CCSD(T) with measured sublimation enthalpies run on reaction MoF₅(g) + 5/4 N₂H₄(g) → Mo(s) + 5/4 N₂(g) + 5 HF(g) finished: enthalpy of reaction at 298 K = -2.34 eV
PBEsol run on Au₂Sr [Imma], structure optimized with r2SCAN, axes chosen so that c > b > a finished: Sharvin conductance per unit area through the (111) plane = 0.418 ×10¹⁵ S/m²
r2SCAN+rVV10 run on amorphous InGaZnO₄ with an areal OH density of 6.9 groups/nm², reaction O-H* + O-WF5* → (O)2WF4* + HF (later ligand exchange; following O-H* + WF6 → O-WF5* + HF; the grafted W is bonded to one O and one OH of the surface), 1.16 nm² slab cell (remark: one patch of a glass that a learned potential made) finished: transition-state interatomic distance of the H–F bond made in the reaction = 1.05 Å, transition-state interatomic distance of the O–H bond broken in the reaction = 1.35 Å, transition-state interatomic distance of the W–F bond broken in the reaction = 2.37 Å, lower bound on the imaginary frequency of the transition state = 282 cm^-1
rev-vdW-DF2//r2SCAN+rVV10 run on amorphous TiO2 with 4.1 OH per nm², reaction O-[C3H9Si]* + MoO2Cl2 → O-MoOCl2(O[C3H9Si])* at a full inhibitor layer of (dimethylamino)trimethylsilane (bound by SiMe3(NMe2) + H* → SiC3H9* + C2H7N; 3.4 per nm²), 1.46 nm² cell (remark: not checked against measurements; one patch of a glass that a learned potential made) finished: apparent barrier (transition state vs. separated reactants) = 0.90 eV, ETS − EIS, with the adsorbed state as initial state (IS) = 1.31 eV, energy of the adsorbed products relative to the separated reactants = -0.40 eV
r2SCAN-D4/SMD//B3LYP-D4 run on aqueous Si–N cleavage in a silicon nitride cluster model (ring Si(NH₂)₂NH(SiH₂NH), site Si(NH₂)₂-NH, etching species HF₂⁻), 3 extra explicit H2O, [etchant] = 1 M, associative pathway (remark: this method missed its lab check; the change with temperature is unreliable; ωB97M-V's Si-N barriers are far below those from measured etch rates) finished: log₁₀(k_TST/s⁻¹) per bond (80 °C, [etchant] = 1 M) = 6.4
rev-vdW-DF2 run on an adlayer of CH3C on Al-terminated θ-CuAl2(001), 1.46 nm² cell (remark: the surface itself rearranges) finished: WF at 5.5 per nm² = 4.10 eV, q_Bader per adsorbate (average, 5.5 nm⁻²) = -2.04 e, WF at 6.8 per nm² = 4.06 eV, q_Bader per adsorbate (average, 6.8 nm⁻²) = -2.02 e, WF at 8.2 per nm² = 4.00 eV, q_Bader per adsorbate (average, 8.2 nm⁻²) = -2.02 e
RPBE//r2SCAN+rVV10 run on clean (010) facet of NiSi (space group No. 62, Pnma setting, b shortest), etch step HF(g) → F (on 1 Si) + H (on 1 Si) (HF breaking its H-F bond), lateral cell area of 1.13 nm² (remark: not checked against measurements; the surface is metastable, as it has a lower form) finished: adsorption energy before reaction (negative if bound) = 0.00 eV, reaction energy from the separated reactants to the product = -1.88 eV
r2SCAN ΔSCF on r2SCAN+rVV10 geometries run on H/Ru(0001) (1 ML, fcc hollow), C atom (bonded to 2 H, N and C) of intact adsorbed BuNH2, areal coverage of 0.99 per square nanometer (remark: not checked against measurements) finished: initial-state part of the C 1s shift (relative to C bonded to 2 H, N and C in gaseous BuNH2, after adding the adsorbate-free surface's work function) = 1.54 eV
PBEsol run on monoclinic (P21/c) Hf0.5Zr0.5O2 with Gd on 12.5% of the cation sites, Ge on 6.25% of the cation sites and compensating vacancies on 3.12% of the O sites, stress-free, one quasi-random Hf13Zr13Gd4Ge2O62 cell (remark: the cell is held, and may deform if free) finished: average clamped static dielectric constant = 19.0, smallest principal value of εr^S (static) = 16.1, intermediate principal component of the static permittivity tensor (clamped) = 19.7, largest principal static dielectric constant at fixed strain = 21.1
optB88-vdW//rev-vdW-DF2 run on the reaction COH* → OH* + C* on Co(0001) (remark: the same calculation in rev-vdW-DF2 missed its lab check) finished: intrinsic activation energy of the surface step, from the adsorbed reactant = 1.48 eV
HSE06 (partly with r2SCAN force constants) + T-matrix and Boltzmann transport run on cubic indium(III) oxide, substitutional Al impurity at the In site (Al_In), In site with S₆ symmetry, charge state +2, free-carrier scattering neglected, defect concentration 1 × 10²⁰ cm⁻³ (remark: the same calculation in r2SCAN missed its lab check on dopants that give free carriers; the defect's scattering is probably a little low; rough, as an atom is too loosely held to be harmonic) finished: relative lowering of the 300 K lattice thermal conductivity = 42 %, 300 K thermal resistivity rise due to defects = 57 m K/kW
HSE06 (partly with r2SCAN force constants) + T-matrix and Boltzmann transport run on zinc-blende silicon carbide, Au in an interstitial position (Auᵢ), +1 charge state, excluding phonon scattering by free carriers (remark: the same calculation in r2SCAN missed its lab check on dopants that give free carriers; the defect's scattering is probably a little low; from a small supercell, whose images affect the defect strongly) finished: lattice thermal conductivity κL (300 K, 1e17 defects/cm³) = 536 W m-1 K-1, phononic thermal conductivity at 300 K with 1 × 10¹⁸ defects per cubic centimeter = 502 W m-1 K-1, phonon thermal conductivity at 300 K and a defect density of 1 × 10¹⁹ cm⁻³ = 360 W m-1 K-1, lattice contribution to the thermal conductivity at 300 K with 1 × 10²⁰ defects per cm³ = 132 W m-1 K-1
HSE06-D3(BJ)//r2SCAN+rVV10 with a ωB97M-V cluster correction run on H-terminated Si(001)-(2×1) except at the reaction site, reaction SiH3CH3(g) → SiH3* + CH3* (dissociative adsorption) at the two atoms of one dimer (bare Si and bare Si), 2.36 nm² slab cell (remark: r2SCAN+rVV10 missed its lab check on barriers) finished: surface reaction barrier from the adsorbed reactant, E_act = 1.41 eV, apparent activation energy (TS relative to the separated reactants) = 0.85 eV, reverse barrier height Eb,rev = 3.27 eV, maximum uphill energy along the reaction pathway, from any state to any later one = 1.41 eV
r²SCAN run on self-trapped holes (a peroxide at charge +2) in amorphous In-Ga-Zn oxide (In:Ga:Zn = 4:2:3), on atoms within a few Å of an O site at the top of the valence band, originally bonded to Zn at 1.93 Å, Zn at 2.02 Å, In at 2.06 Å (remark: a learned potential made the glass; not checked against measurements, and a related check on crystals missed; a single hole may be bound too weakly; one site in one model) finished: (+/0) charge transition level below the CBM = 1.15 eV, (+/0) charge transition level above the VBM = 0.02 eV
r²SCAN run on potassium interstitial in amorphous SiOCN with 11% hydrogen, charge q = +1, average of all cells (remark: not checked against measurements; the glass is a bond-switching model) finished: diffusion barrier for 10 Å of travel starting at the global-minimum site = 1.12 eV
r²SCAN run on a-InGaZnO (In:Ga:Zn = 5:1:6), O atom (bonded to 1 In and 3 Zn; 2.97 Å from the defect) at an O vacancy (charge 0; the missing O was bonded to 1 In, 1 Ga and 2 Zn; nearest metals Ga at 1.5 Å, In at 2.0 Å, Zn at 2.1 Å, Zn at 2.8 Å and Zn at 2.9 Å) (remark: such values missed their lab check; a learned potential made the glass) finished: C_Q(¹⁷O) = 3.48 MHz, EFG asymmetry parameter η = 0.66
DD-PBE0 on HSE06 geometries run on HfZrO4 [Pc], Fe on Hf's site, polar orthorhombic phase, Hf and Zr in alternate (001) planes, charge 0, spin 3, about C1 symmetry, nucleus: Zr with 7 O at 2.02 to 2.29 Å, 3.69 Å from the atom with the most spin (remark: hardly checked against measurements for such a metal; a lower, rearranged state exists; the isotropic part lacks core polarization) finished: ⁹¹Zr anisotropic hyperfine coupling constant b (A∥ = a + 2b) = -0.28 MHz
r2SCAN+rVV10//rev-vdW-DF2 run on reaction Al(CH3)3(g) + 1/3 [CuCl]3(g) → Cu(s) + Al(CH3)2Cl(g) + CH3(g) (remark: this method missed its lab check, putting depositions too far uphill) finished: reaction energy (electronic) = 0.05 eV, reaction free energy at 200 °C with each gas at 1 bar = -0.43 eV, reaction free energy at 300 °C with each gas at 1 bar = -0.52 eV, reaction free energy at 400 °C with each gas at 1 bar = -0.61 eV
r2SCAN ΔSCF on r2SCAN+rVV10 geometries run on amorphous Al2O3 with 7.2 OH per nm², surface O atom (bonded to H and Al, and to C of the adsorbate; 1.4 Å below the adsorbate-free surface's top heavy atom) beside intact adsorbed CH2, coverage 0.90 per nm² (remark: one small patch, and a learned potential made the glass; the surface is metastable, as it has a lower form; at best metastable, as a reacted form is lower; a bond of the surface opens) finished: O 1s binding energy (referenced to the vacuum level of the adsorbate-free surface, calibrated to one measured line) = 538.23 eV, ΔEB(O 1s) relative to the substrate line = 2.20 eV, O 1s initial-state shift vs. the substrate line = 1.53 eV, final-state component of the O 1s CLS (referenced to the substrate line) = 0.67 eV
rev-vdW-DF2 run on solid Fe(C5H4SiMe3)2 (C5H4SiMe3 has SMILES C[Si](C)(C)c1cc[cH-]c1), P21/c molecular crystal with 2 formula units in the primitive unit cell (remark: this method missed its lab check on differences between like compounds; this functional's sublimation energies depend on the pseudopotentials) finished: vibrationless sublimation energy Δ_subE at 0 K = 116.6 kJ mol⁻¹, heat of sublimation at 298 K (approximated as static energy − 2RT) = 111.7 kJ mol⁻¹, cohesive energy of the crystal relative to unrelaxed molecules = 127.1 kJ mol⁻¹, ΔE_intra (crystal conformation → relaxed gas-phase conformation) = -10.4 kJ mol⁻¹
B3LYP-D4/C-PCM with no outer waters run on [Y(C₂H₅O₇P₂)(OH)(H₂O)₆]⁻ dissolved in water, dodecahedral, singlet, ligand bound by 1 phosphoryl O, protonated at alcohol O and phosphoryl O; ligand, in any protonation state: 1-hydroxyethane-1,1-diphosphonate finished: bond length from Y to the ligand's phosphoryl O = 2.263 Å, Y–OH distance = 2.207 Å, length of the shortest Y–OH₂ bond = 2.423 Å, longest Y–O(H2O) bond = 2.546 Å
r2SCAN+rVV10 run on P42/nmc tetragonal HfO₂, Sc on 6.25% of cation sites, compensating O vacancies on 1.56% of O sites, Hf₃₀Sc₂O₆₃ SQS supercell, one configuration, matched to the polar phase's (111) plane at -1% biaxial strain, own lowest-energy orientation (remark: the tetragonal cell is distorted, and is tetragonal only on average) finished: effective coordination number around Sc = 6.0, average bond length lav of Sc = 2.138 Å, effective coordination number around Hf = 6.6, average bond length lav of Hf = 2.131 Å, effective coordination number around O = 3.4, average bond length lav of O = 2.132 Å
HSE06 on r2SCAN geometries run on amorphous In-Ga-Zn oxide (In:Ga:Zn = 4:1:1), O atom (bonded to 2 In and 1 Ga at 1.89 to 2.12 Å), defect-free, quenched sample 2 (remark: such values missed their lab check; a learned potential made the glass) finished: C_Q(¹⁷O) = 5.50 MHz
scalar-relativistic PBE0 run on an isolated pair of neutral S and Sn atoms, lowest electronic state found, classical scattering by the repulsive part of the potential, by centre-of-mass energy (remark: not checked against measurements) finished: momentum-transfer cross section at 100 eV = 4.13 Å², momentum-transfer cross section at 300 eV = 2.48 Å², momentum-transfer cross section at 1000 eV = 1.31 Å², momentum-transfer cross section at 3000 eV = 0.630 Å²